* a Si dangling bond (backed by three Si) with B in place of the Si near the interface of HfSiO4 on Si(001), 0.6 Å into the Si from interface 2, the lower (001) face of Si against HfSiO4: HISS (remark: one site in one model; not checked against measurements) passivation reaction energy (negative if exothermic) exchanging atoms with α-rhombohedral B and Si (Fermi level at mid-gap of Si) 0.53 eV